Calculated properties

Crystal & Space group & Theory & Energy of formation [eV per atom] \\
\hline
tetragonal ordered Hf$_{0.5}$Zr$_{0.5}$Ag$_5$ & I4/mmm, No. 139 & DFT-PBEsol & 0.0 \\